Computed values

formula	symmetry	theory	mean atomic volume [Å3/atom]
Pb2AlHf5	I4/mcm, No. 140	r2SCAN	21.5
GaInTe2	I4/mcm, No. 140	PBEsol	28.5